Relaxed structures from a DFT study of interstitial O near the interface of Hf0.5Zr0.5O2/SiO2 on Si(001)

They can include metastable forms and reference structures, such as a clean host or a free molecule. Learned potentials proposed many of the starting structures, and made any amorphous part.

A periodic cell (H4Hf17O131Si122Zr16, charge -2), relaxed in r2SCAN:
290
Lattice="10.8885 0 0 0 10.8885 0 1.0861 -0.355 38.0228" pbc="T T T"
O 2.889 2.75 0.189
O 8.349 8.136 0.233
Si 4.071 3.874 0.291
Si 9.5 9.285 0.256
Si 1.627 1.746 0.425
Si 2.043 7.065 0.375
Si 4.145 9.411 0.429
Si 7.237 6.984 0.497
Si 7.548 1.811 0.567
Si 9.221 3.594 0.609
Si 0.279 8.163 1.54
Si 2.864 0.071 1.626
Si 8.525 0.036 1.717
Si 5.713 2.798 1.657
Si 3.066 5.482 1.727
Si 8.345 5.399 1.803
Si 5.671 8.209 1.75
Si 0.136 2.778 1.864
Si 4.31 1.397 2.984
Si 9.822 6.811 3
Si 1.564 9.544 3.002
Si 7.072 9.59 3.05
Si 1.597 4.175 3.075
Si 4.376 6.821 3.136
Si 9.817 1.31 3.203
Si 6.962 4.118 3.165
Si 5.664 0.041 4.39
Si 8.381 2.72 4.45
Si 2.962 2.755 4.383
Si 0.248 5.505 4.446
Si 2.944 8.204 4.393
Si 8.438 8.181 4.374
Si 0.29 -0.039 4.499
Si 5.678 5.482 4.54
Si 1.638 1.387 5.795
Si 7.012 1.377 5.792
Si 4.283 4.098 5.81
Si 9.765 4.106 5.783
Si 1.6 6.86 5.79
Si 7.09 6.852 5.811
Si 9.767 9.513 5.803
Si 4.316 9.557 5.771
Si 8.392 0.011 7.124
Si 0.243 2.74 7.141
Si 5.665 2.744 7.148
Si 2.939 5.486 7.145
Si 5.691 8.204 7.146
Si 2.98 0.031 7.168
Si 8.422 5.463 7.171
Si 0.235 8.172 7.173
Si 4.34 1.393 8.533
Si 9.744 1.375 8.49
Si 1.589 4.128 8.502
Si 7.028 4.096 8.509
Si 4.322 6.823 8.505
Si 9.773 6.819 8.547
Si 1.597 9.543 8.51
Si 7.056 9.561 8.514
Si 11.082 -0.009 9.845
Si 2.978 2.795 9.849
Si 5.72 0.04 9.878
Si 8.372 2.72 9.869
Si 11.121 5.45 9.898
Si 5.676 5.456 9.876
Si 2.975 8.194 9.87
Si 8.394 8.188 9.886
Si 1.583 1.396 11.092
Si 9.706 4.096 11.22
Si 1.606 6.83 11.228
Si 7.02 6.826 11.235
Si 4.379 9.554 11.207
Si 7.047 1.373 11.306
Si 4.343 4.111 11.286
Si 9.726 9.547 11.281
Si 2.994 0.105 12.416
Si 11.077 2.662 12.461
Si 2.987 5.52 12.611
Si 8.36 5.474 12.604
Si 5.707 8.195 12.634
Si 11.125 8.178 12.591
Si 8.345 -0.03 12.714
Si 5.699 2.74 12.686
Si 1.551 4.056 13.727
Si 1.691 9.614 13.738
Si 4.296 1.325 13.965
Si 9.793 1.327 13.957
Si 9.75 6.832 13.964
Si 4.287 6.924 14.037
Si 7.03 4.136 14.061
Si 7.012 9.489 14.172
Si 2.632 2.533 15.099
Si 10.965 5.198 15.099
Si 0.575 0.171 15.172
Si 8.736 2.972 15.229
Si 3.289 8.752 15.21
Si 5.856 5.782 15.347
Si 5.099 10.397 15.264
Si 8.255 7.869 15.497
O 1.572 1.391 15.583
O 9.872 4.086 15.658
O 7.073 6.78 15.788
H 0.887 5.82 16.164
O 3.013 3.33 16.447
O 8.161 2.21 16.541
O 2.469 8.55 16.633
O 11.25 10.226 16.556
H 5.381 -0.069 16.664
O 5.057 5.449 16.718
O 8.928 8.178 16.952
Si 1.341 9.339 17.537
O 6.424 3.6 17.835
O 10.032 5.994 17.916
Si 7.815 2.778 18.041
Si 2.521 3.397 18.005
O 1.01 4.023 18.072
Si 5.259 4.681 18.137
Si 9.789 7.568 18.223
O 11.241 8.29 18.254
O 9.154 3.617 18.427
O 2.571 1.925 18.623
O 3.775 4.231 18.638
O 2.168 10.235 18.581
Si 10.456 4.592 18.659
O 7.377 1.568 18.976
O 5.88 5.617 19.287
Si 2.042 0.685 19.524
O 8.994 7.792 19.622
O 11.354 0.915 19.741
O 6.408 10.127 19.877
O 8.982 -0.014 20.215
Si 7.426 0.478 20.18
O 10.698 4.922 20.2
Si 10.148 0.96 20.813
Si 6.305 5.242 20.821
O 2.868 0.564 20.884
O 9.553 2.441 20.953
O 7.734 4.577 21.061
Si 9.152 8.05 21.239
Hf 5.875 8.832 21.306
O 5.217 4.184 21.422
O 6.314 6.704 21.517
O 7.118 1.11 21.625
O 10.313 9.038 21.597
Zr 9.646 4.279 21.737
O 3.201 5.757 21.724
O 7.785 8.624 22.023
O 9.302 6.627 22.054
O 1.563 7.892 22.14
O 4.216 8.303 22.103
O 2.841 3.096 22.175
Si 3.84 4.35 22.221
O 10.729 0.513 22.284
O 5.284 10.424 22.6
Si 2.308 6.654 22.75
Hf 3.229 1.04 22.799
O 10.975 3.341 22.948
Zr 11.528 9.363 23.142
O 1.128 5.592 23.246
Zr 7.59 6.662 23.326
O 2.515 10.052 23.332
Hf 6.61 0.858 23.525
O 4.959 2.017 23.599
O 1.736 1.685 23.917
O 8.465 2.085 23.907
O 3.838 4.529 23.89
O 8.972 4.932 23.92
O 6.516 5.004 23.858
Hf 10.491 1.654 23.977
Zr 4.356 9.094 23.977
O 5.844 7.548 24.143
Hf 1.745 3.781 24.192
O 3.184 7.068 24.157
O 11.489 7.911 24.724
Zr 10.452 6.135 24.799
O 8.713 7.503 24.83
O 6.42 10.139 24.822
O 10.694 10.648 24.792
Zr 7.583 3.642 25.033
Hf 5.012 5.887 25.006
O 3.834 0.332 25.109
O 11.037 3.114 25.427
O 6.658 1.698 25.539
Zr 4.552 2.248 25.706
O 1.296 5.482 25.725
O 2.734 3.06 25.971
O 5.64 4.032 25.985
O 3.694 8.748 26.011
Hf 2.156 7.306 26.101
O 6.721 6.291 26.386
O 3.806 6.032 26.604
O 8.668 9.763 26.607
Zr 6.851 -0.22 26.701
O 9.735 6.043 26.673
Hf 8.298 7.614 26.83
Hf 10.582 10.455 26.802
O 1.52 0.792 26.947
Zr 3.094 10.469 26.895
O 8.037 3.758 26.968
O 1.294 9.123 26.959
O 9.983 1.472 27.129
Hf 0.999 2.742 27.237
O 4.762 0.92 27.392
O 6.513 8.838 27.609
Zr 6.525 4.942 27.925
O 9.991 7.933 28.125
O 7.318 1.144 28.212
O 1.96 6.91 28.191
O 10.419 3.944 28.3
Hf 8.907 2.514 28.428
O 4.935 3.687 28.525
O 2.286 3.786 28.451
Zr 3.405 5.499 28.58
O 8.034 6.183 28.648
Hf 9.965 5.887 28.81
O 2.834 9.708 28.937
O 5.245 6.437 28.952
O 10.644 10.354 28.95
Zr 0.856 8.535 29.052
Zr 5.64 1.877 29.22
Hf 5.81 8.366 29.442
O 0.949 1.884 29.474
O 7.319 3.458 29.478
O 5.438 10.487 29.745
O 3.765 1.507 29.98
O 11.072 6.951 30.235
Hf 2.401 2.963 30.307
O 9.271 1.88 30.355
O 2.968 5.1 30.508
O 7.418 8.245 30.456
Hf 3.624 10.369 30.577
Zr 10.905 0.505 30.653
O 9.557 4.676 30.853
O 4.454 8.482 30.992
O 0.97 9.378 30.992
O 5.866 2.517 31.341
Zr 7.938 3.249 31.456
O 2.019 0.875 31.713
O 1.076 3.7 31.751
Si 7.738 8.443 32.019
Si 10.6 4.516 32.058
O 3.516 3.358 32.214
O 7.114 4.963 32.177
Hf 11.189 7.872 32.197
O 9.197 7.893 32.317
O 9.913 0.121 32.406
O 2.419 7.228 32.359
O 7.481 9.988 32.412
Si 4.871 2.604 32.618
Zr 2.535 5.187 32.552
O 11.243 5.828 32.741
O 7.833 1.738 32.764
O 3.263 9.85 32.814
O 6.542 7.624 32.857
Si 8.435 0.272 33.021
Hf 4.097 7.971 33.011
Si 2.81 0.488 33.091
O 4.325 1.131 33.06
O 4.774 5.968 33.07
O 9.817 3.601 33.192
Si 6.419 5.973 33.184
O 5.481 3.341 33.955
O 11.246 8.722 34.022
O 1.979 0.795 34.419
O 2.467 5.223 34.542
O 7.234 5.865 34.608
O 8.284 0.079 34.656
Si 10.028 3.455 34.828
O 3.462 7.654 34.917
O 11.549 2.898 35.202
O 8.841 2.526 35.392
O 9.679 4.923 35.412
O 9.309 7.481 35.365
Si 10.808 8.156 35.444
Si 1.999 1.97 35.534
O 3.526 2.566 35.469
Si 5.151 2.825 35.467
Si 2.494 6.495 35.528
Si 8.53 6.076 35.562
Si 7.848 1.264 35.652
O 6.238 1.604 35.654
O 11.879 7.021 35.875
O 5.474 3.835 36.722
O 10.836 9.253 36.693
O 1.905 1.279 37.012
O 2.929 5.916 37.003
O 7.901 6.018 37.072
O 8.189 0.791 37.163
H 5.882 9.629 37.246
H 10.813 3.675 37.318
O 4.145 7.923 37.992

A periodic cell (H4Hf17O131Si122Zr16), relaxed in r2SCAN:
290
Lattice="10.8885 0 0 0 10.8885 0 1.0861 -0.355 38.0228" pbc="T T T"
O 2.87 2.752 0.225
Si 9.482 9.283 0.234
Si 4.051 3.876 0.269
Si 2.027 7.056 0.345
O 8.337 8.133 0.27
Si 1.605 1.746 0.41
Si 4.135 9.408 0.408
Si 7.534 1.811 0.537
Si 7.221 6.976 0.479
Si 9.212 3.596 0.588
Si 0.267 8.159 1.545
Si 2.853 0.067 1.622
Si 8.505 0.037 1.716
Si 5.701 2.796 1.658
Si 3.046 5.479 1.731
Si 5.656 8.208 1.748
Si 8.334 5.39 1.802
Si 0.114 2.776 1.867
Si 4.297 1.393 2.973
Si 9.809 6.805 2.989
Si 1.551 9.542 2.994
Si 7.059 9.585 3.04
Si 1.582 4.168 3.067
Si 4.36 6.82 3.127
Si 9.797 1.307 3.199
Si 6.949 4.114 3.161
Si 5.652 0.038 4.393
Si 2.95 2.747 4.39
Si 2.93 8.202 4.401
Si 8.425 8.175 4.379
Si 8.366 2.717 4.461
Si 0.231 5.497 4.451
Si 5.661 5.476 4.542
Si 0.274 10.843 4.501
Si 1.622 1.378 5.793
Si 7 1.369 5.794
Si 4.271 4.09 5.81
Si 9.753 4.1 5.785
Si 7.075 6.843 5.808
Si 1.587 6.85 5.788
Si 9.755 9.504 5.802
Si 4.306 9.554 5.768
Si 8.38 0 7.136
Si 2.967 0.023 7.177
Si 0.231 2.732 7.153
Si 5.654 2.736 7.16
Si 2.927 5.476 7.157
Si 8.407 5.455 7.181
Si 0.222 8.163 7.182
Si 5.678 8.196 7.156
Si 4.328 1.383 8.537
Si 9.732 1.365 8.495
Si 1.578 4.117 8.509
Si 7.017 4.087 8.515
Si 4.313 6.813 8.509
Si 9.759 6.81 8.55
Si 1.587 9.533 8.512
Si 7.043 9.548 8.52
Si 5.707 0.028 9.895
Si 11.071 -0.021 9.859
Si 8.361 2.709 9.887
Si 2.969 2.784 9.867
Si 5.665 5.447 9.894
Si 11.11 5.442 9.912
Si 2.964 8.183 9.885
Si 8.381 8.173 9.904
Si 1.578 1.378 11.099
Si 9.698 4.086 11.227
Si 1.599 6.818 11.236
Si 4.371 9.534 11.219
Si 7.034 1.36 11.315
Si 4.334 4.1 11.3
Si 7.009 6.812 11.252
Si 9.717 9.532 11.288
Si 2.983 0.089 12.447
Si 11.076 2.651 12.481
Si 2.977 5.51 12.635
Si 8.351 5.454 12.637
Si 11.115 8.159 12.613
Si 8.334 -0.048 12.726
Si 5.689 2.729 12.71
Si 5.697 8.18 12.666
Si 1.54 4.048 13.743
Si 1.685 9.588 13.754
Si 9.793 1.305 13.947
Si 4.289 1.312 13.983
Si 9.747 6.81 13.981
Si 7.021 4.115 14.086
Si 4.269 6.914 14.062
Si 7.007 9.479 14.187
Si 2.619 2.526 15.134
Si 10.963 5.182 15.145
Si 0.563 0.149 15.204
Si 8.739 2.933 15.259
Si 3.285 8.754 15.257
Si 5.106 10.4 15.296
Si 5.842 5.765 15.396
Si 8.254 7.855 15.523
O 1.558 1.374 15.582
O 9.872 4.052 15.656
O 7.067 6.769 15.774
H 0.899 5.803 16.197
O 8.181 2.134 16.543
O 2.998 3.321 16.471
O 11.23 10.198 16.569
H 5.4 -0.064 16.692
O 2.477 8.574 16.673
O 5.058 5.453 16.767
O 8.925 8.161 16.964
Si 1.315 9.325 17.582
O 6.38 3.508 17.726
O 9.999 5.944 17.872
Si 7.781 2.722 18.036
Si 2.499 3.38 18.041
O 0.977 3.985 18.066
Si 5.269 4.609 18.156
Si 9.784 7.513 18.231
O 11.241 8.226 18.239
O 9.097 3.596 18.417
O 2.561 1.903 18.638
O 2.087 10.238 18.639
O 3.768 4.212 18.655
Si 10.415 4.555 18.668
O 7.309 1.531 18.974
O 5.996 5.459 19.302
Si 1.991 0.701 19.578
O 9.001 7.738 19.623
O 11.323 1.001 19.808
O 6.437 10.064 19.907
O 8.971 0.028 20.24
Si 7.41 0.467 20.204
O 10.677 4.934 20.179
O 2.829 0.553 20.922
Si 10.102 1.033 20.879
Si 6.321 5.213 20.886
O 9.473 2.503 20.975
Si 9.199 8.044 21.232
O 7.764 4.711 21.332
Hf 5.907 8.841 21.359
O 5.204 4.168 21.457
O 6.215 6.724 21.481
O 10.377 9.031 21.516
O 7.039 1.098 21.631
O 3.196 5.762 21.725
Zr 9.801 4.354 21.869
O 4.074 8.246 21.941
O 7.813 8.608 21.978
O 9.353 6.664 22.1
O 2.804 3.118 22.194
O 1.506 7.766 22.178
O 10.64 0.47 22.33
Si 3.822 4.359 22.257
Si 2.941 7.19 22.432
O 5.287 10.331 22.615
Hf 3.168 1.034 22.846
O 10.987 3.043 22.837
Zr 11.527 9.332 23.132
O 11.431 5.278 23.161
Zr 7.578 6.582 23.246
O 2.55 9.977 23.335
Hf 6.578 0.856 23.548
O 4.912 1.99 23.599
O 3.788 4.57 23.908
O 6.449 4.996 23.87
O 1.723 1.641 23.976
O 8.415 2.004 23.951
O 8.895 4.873 23.951
O 5.838 7.591 24.039
Hf 10.442 1.582 24.068
Hf 1.649 3.813 24.105
O 3.289 7.195 24.102
Zr 4.413 9.187 24.176
Zr 10.424 6.148 24.709
O 11.471 7.931 24.709
O 8.64 7.466 24.779
O 10.709 10.572 24.8
O 6.326 10.132 24.859
Zr 7.54 3.627 25.033
Hf 5.004 5.927 25.002
O 3.821 0.29 25.122
O 10.989 3.147 25.388
O 6.594 1.688 25.552
O 1.331 5.52 25.558
Zr 4.494 2.287 25.71
O 2.68 3.073 25.96
O 5.596 4.039 25.999
Hf 2.123 7.316 26.05
O 3.716 8.758 26.1
O 6.663 6.316 26.376
O 3.763 6.048 26.573
O 8.628 9.767 26.553
Zr 6.841 -0.209 26.741
O 9.737 6.062 26.653
Hf 8.279 7.602 26.779
Hf 10.546 10.424 26.813
O 1.474 0.798 26.946
Zr 3.052 10.494 26.95
O 7.998 3.763 26.961
O 1.29 9.133 26.952
O 9.927 1.463 27.064
Hf 0.97 2.754 27.195
O 4.69 0.979 27.407
O 6.499 8.851 27.61
Zr 6.492 4.955 27.925
O 1.869 6.88 28.128
O 9.962 7.979 28.089
O 7.283 1.147 28.225
O 10.39 3.942 28.271
Hf 8.887 2.514 28.408
O 2.246 3.796 28.426
O 4.893 3.718 28.546
Zr 3.36 5.511 28.549
O 8.015 6.192 28.617
Hf 9.95 5.901 28.752
O 5.202 6.453 28.932
O 10.619 10.366 28.943
Zr 11.712 8.536 29.039
O 2.793 9.708 28.953
Zr 5.598 1.901 29.217
Hf 5.789 8.368 29.434
O 0.917 1.891 29.466
O 7.295 3.463 29.46
O 5.401 10.487 29.721
O 3.734 1.515 29.993
O 11.029 6.962 30.213
O 9.237 1.876 30.338
Hf 2.367 2.978 30.282
O 2.908 5.129 30.482
O 7.392 8.239 30.456
Zr 10.881 0.511 30.65
Hf 3.604 10.373 30.584
O 9.533 4.66 30.846
O 4.436 8.489 30.996
O 0.933 9.379 30.983
O 5.848 2.512 31.335
Zr 7.918 3.251 31.437
O 1.987 0.872 31.716
O 1.057 3.696 31.747
Si 10.579 4.512 32.045
Si 7.709 8.449 32.017
O 3.503 3.383 32.182
O 7.089 4.962 32.172
Hf 11.153 7.871 32.173
O 9.166 7.901 32.33
O 9.888 0.126 32.403
O 2.393 7.241 32.358
O 7.45 9.996 32.404
Zr 2.511 5.199 32.525
Si 4.844 2.615 32.6
O 11.219 5.83 32.722
O 7.814 1.752 32.772
O 3.25 9.86 32.821
O 6.515 7.629 32.86
Si 8.409 0.279 33.008
Hf 4.075 7.977 33.002
Si 2.782 0.494 33.089
O 4.288 1.156 33.07
O 4.746 5.971 33.065
O 9.804 3.602 33.194
Si 6.391 5.976 33.172
O 5.45 3.352 33.945
O 11.232 8.714 34.014
O 1.954 0.796 34.425
O 2.429 5.219 34.53
O 8.26 0.079 34.648
O 7.208 5.865 34.604
Si 10.007 3.457 34.82
O 3.442 7.653 34.924
O 11.525 2.903 35.221
O 8.828 2.528 35.409
Si 5.126 2.827 35.446
O 9.658 4.922 35.419
O 9.288 7.482 35.381
Si 10.791 8.148 35.427
Si 1.975 1.976 35.525
O 3.504 2.57 35.491
Si 8.508 6.074 35.543
Si 2.469 6.491 35.505
Si 7.826 1.268 35.631
O 6.217 1.614 35.657
O 11.862 7.025 35.897
O 5.45 3.837 36.716
O 10.812 9.253 36.687
O 1.88 1.284 37.014
O 2.909 5.902 36.991
O 7.882 6.015 37.068
O 8.156 0.786 37.154
H 5.869 9.625 37.226
H 10.827 3.699 37.315
O 4.132 7.917 38.002

A periodic cell (H4Hf17O131Si122Zr16, charge -1, net moment 1 μB), relaxed in r2SCAN:
290
Lattice="10.8885 0 0 0 10.8885 0 1.0861 -0.355 38.0228" pbc="T T T"
O 2.861 2.743 0.21
Si 4.032 3.879 0.28
O 8.331 8.123 0.275
Si 9.466 9.285 0.256
Si 1.588 1.746 0.403
Si 2.013 7.057 0.351
Si 4.128 9.399 0.413
Si 7.515 1.809 0.539
Si 7.208 6.976 0.501
Si 9.198 3.587 0.591
Si 0.257 8.157 1.543
Si 2.839 0.061 1.608
Si 8.487 0.036 1.716
Si 5.687 2.795 1.652
Si 3.028 5.476 1.73
Si 8.325 5.382 1.803
Si 5.645 8.203 1.759
Si 0.103 2.768 1.863
Si 4.289 1.38 2.965
Si 9.806 6.793 2.988
Si 1.55 9.531 2.992
Si 7.053 9.576 3.047
Si 1.574 4.155 3.068
Si 4.352 6.806 3.129
Si 9.792 1.295 3.196
Si 6.945 4.1 3.161
Si 5.644 0.026 4.387
Si 2.945 2.732 4.378
Si 0.227 5.483 4.446
Si 2.926 8.188 4.396
Si 8.423 8.16 4.371
Si 8.363 2.701 4.454
Si 5.658 5.462 4.536
Si 0.272 10.83 4.492
Si 7 1.349 5.788
Si 1.626 1.359 5.785
Si 4.272 4.068 5.801
Si 9.754 4.08 5.779
Si 1.589 6.831 5.784
Si 7.078 6.824 5.801
Si 4.307 9.534 5.764
Si 9.759 9.484 5.794
Si 8.383 -0.024 7.122
Si 0.235 2.71 7.139
Si 5.655 2.714 7.147
Si 2.932 5.454 7.142
Si 5.683 8.174 7.143
Si 2.97 0.003 7.165
Si 8.41 5.434 7.17
Si 0.225 8.141 7.171
Si 9.742 1.335 8.479
Si 4.338 1.355 8.527
Si 1.59 4.089 8.495
Si 7.022 4.06 8.502
Si 4.323 6.785 8.496
Si 9.768 6.783 8.54
Si 1.596 9.505 8.501
Si 7.055 9.517 8.51
Si 11.081 -0.051 9.841
Si 5.718 -0.006 9.876
Si 8.369 2.677 9.859
Si 2.982 2.756 9.85
Si 5.675 5.419 9.877
Si 11.124 5.413 9.89
Si 8.392 8.142 9.893
Si 2.977 8.154 9.865
Si 1.595 1.342 11.08
Si 9.714 4.047 11.194
Si 1.615 6.787 11.218
Si 7.023 6.774 11.243
Si 4.387 9.498 11.205
Si 7.054 1.32 11.292
Si 4.349 4.07 11.284
Si 9.735 9.497 11.276
Si 2.998 0.045 12.42
Si 11.085 2.613 12.44
Si 8.378 5.407 12.6
Si 2.992 5.481 12.614
Si 11.139 8.127 12.593
Si 8.354 -0.084 12.707
Si 5.71 2.687 12.675
Si 5.713 8.145 12.653
Si 1.551 4.006 13.701
Si 1.713 9.547 13.751
Si 4.312 1.268 13.947
Si 9.825 1.262 13.925
Si 9.773 6.762 13.949
Si 7.069 4.047 14.048
Si 4.29 6.87 14.056
Si 7.038 9.438 14.177
Si 2.641 2.484 15.066
Si 10.98 5.131 15.108
Si 0.592 0.113 15.184
Si 8.779 2.874 15.241
Si 3.321 8.724 15.249
Si 5.893 5.693 15.315
Si 5.135 10.365 15.268
Si 8.286 7.792 15.492
O 1.588 1.342 15.566
O 9.89 4.014 15.659
O 7.091 6.716 15.728
H 0.898 5.755 16.173
O 3.036 3.329 16.372
O 8.285 2.046 16.542
O 11.246 10.178 16.567
H 5.415 -0.085 16.662
O 5.152 5.289 16.681
O 2.526 8.598 16.686
O 8.963 8.031 16.949
Si 1.323 9.293 17.574
O 6.568 3.433 17.783
Si 2.629 3.332 17.956
O 10.063 5.835 17.957
Si 7.935 2.599 18.055
O 1.126 3.967 18.088
Si 5.427 4.54 18.101
Si 9.824 7.42 18.224
O 11.272 8.15 18.196
O 2.637 1.814 18.468
O 9.301 3.386 18.473
O 3.958 4.035 18.58
Si 10.545 4.442 18.688
O 1.999 10.2 18.706
O 7.495 1.413 19.019
O 6.13 5.513 19.163
Si 2.076 0.726 19.524
O 9.047 7.675 19.616
O 11.454 1.194 19.881
O 6.663 9.996 20.089
O 10.741 4.714 20.239
Si 7.558 0.437 20.331
O 9.165 0.153 20.462
O 2.967 5.594 20.581
Si 6.484 5.159 20.732
O 2.977 0.645 20.838
O 7.878 4.408 21.028
O 4.183 8.02 20.997
Si 10.419 0.94 21.091
O 5.256 4.172 21.172
Si 9.251 7.951 21.229
O 6.541 6.616 21.423
Hf 5.953 8.745 21.485
O 10.555 8.789 21.473
Si 3.75 4.557 21.624
Si 3.156 6.918 21.564
O 7.135 1.146 21.702
O 10.077 2.346 21.89
Zr 9.738 4.423 21.895
O 7.968 8.585 22.035
O 9.341 6.538 22.078
O 1.841 7.587 22.117
O 2.894 3.327 22.172
O 11.079 0.182 22.359
O 3.912 5.869 22.683
O 5.252 10.28 22.656
Hf 3.22 1.048 22.773
Zr 0.88 9.086 23.044
O 11.329 4.831 23.181
O 2.683 9.977 23.268
Zr 7.576 6.688 23.369
O 4.93 1.949 23.504
Hf 6.583 0.832 23.59
O 1.653 1.855 23.695
O 5.836 7.791 23.668
O 6.45 5.038 23.825
Hf 10.484 1.522 23.974
O 8.448 1.956 24.042
O 8.884 4.888 23.971
Hf 1.856 3.85 24.264
Zr 4.41 9.283 24.401
O 3.82 4.175 24.48
O 3.454 7.48 24.52
O 11.546 7.857 24.661
O 10.668 -0.223 24.827
Hf 4.829 5.882 24.8
Zr 10.469 6.076 24.778
O 8.774 7.537 24.784
O 6.28 10.167 24.971
O 3.695 0.424 25.13
Zr 7.55 3.64 25.052
O 10.976 3.063 25.289
O 6.519 1.748 25.523
Zr 4.473 2.471 25.586
O 1.408 5.533 25.556
O 5.702 4.11 26.039
O 2.56 2.883 26.119
Hf 2.219 7.414 26.131
O 6.653 6.459 26.211
O 3.801 8.992 26.429
O 3.827 6.048 26.622
O 9.787 6.079 26.648
O 8.57 9.856 26.561
Hf 8.27 7.689 26.768
Hf 10.499 10.476 26.843
Zr 6.768 -0.157 26.857
O 1.332 0.81 27.032
O 8.02 3.859 26.955
O 1.238 9.17 26.951
Zr 3.048 -0.165 27.055
O 9.857 1.528 27.156
Hf 0.854 2.762 27.247
O 4.695 1.11 27.415
O 6.567 8.857 27.653
Zr 6.421 5.098 27.792
O 9.937 8.017 28.076
O 1.921 6.971 28.206
O 7.237 1.241 28.261
O 10.335 4.021 28.31
Hf 8.821 2.612 28.449
O 4.834 3.825 28.489
O 2.144 3.859 28.469
O 7.967 6.293 28.518
Zr 3.339 5.531 28.568
Hf 9.889 5.963 28.779
O 5.191 6.498 28.941
O 2.634 9.874 29.037
O 10.524 10.398 28.972
Zr 11.675 8.597 29.057
Zr 5.535 2.061 29.172
Hf 5.769 8.386 29.442
O 0.85 1.931 29.478
O 7.215 3.571 29.457
O 5.345 10.482 29.619
O 3.71 1.586 29.994
O 10.973 7.007 30.223
Hf 2.302 3.013 30.304
O 9.174 1.964 30.373
O 2.935 5.129 30.523
O 7.353 8.236 30.495
Hf 3.611 10.436 30.594
Zr 10.815 0.55 30.663
O 9.448 4.746 30.854
O 4.402 8.536 31
O 11.695 9.425 31.019
O 5.761 2.627 31.329
Zr 7.829 3.32 31.44
O 1.939 0.921 31.71
O 0.974 3.764 31.723
Si 10.498 4.569 32.046
Si 7.646 8.492 32.051
O 7.048 5.037 32.203
Hf 11.082 7.917 32.2
O 3.392 3.388 32.258
O 9.811 0.2 32.415
O 2.33 7.279 32.351
O 9.101 7.953 32.389
O 7.378 10.051 32.384
Zr 2.433 5.237 32.529
Si 4.775 2.664 32.612
O 11.147 5.872 32.742
O 7.709 1.805 32.767
O 3.192 9.897 32.817
O 6.45 7.691 32.907
Si 8.324 0.34 33.001
O 4.261 1.171 33.037
Hf 4.011 8.013 33.004
Si 2.737 0.535 33.079
O 4.693 6.015 33.084
O 9.741 3.638 33.19
Si 6.335 6.034 33.206
O 5.401 3.384 33.956
O 11.19 8.748 34.041
O 1.919 0.837 34.419
O 2.379 5.252 34.533
O 8.182 0.116 34.637
O 7.151 5.913 34.637
Si 9.957 3.486 34.817
O 3.381 7.69 34.928
O 11.478 2.931 35.212
O 8.783 2.552 35.406
O 9.609 4.949 35.419
O 9.245 7.51 35.403
Si 1.933 2.011 35.525
O 3.46 2.607 35.492
Si 5.082 2.865 35.459
Si 2.424 6.518 35.515
Si 10.75 8.173 35.451
Si 7.776 1.297 35.639
Si 8.463 6.103 35.563
O 6.168 1.649 35.673
O 11.815 7.043 35.913
O 5.413 3.871 36.726
O 10.781 9.275 36.708
O 1.849 1.308 37.009
O 2.877 5.918 36.99
O 8.127 0.799 37.15
O 7.851 6.024 37.089
H 5.872 9.61 37.232
H 10.806 3.688 37.314
O 4.132 7.904 37.999
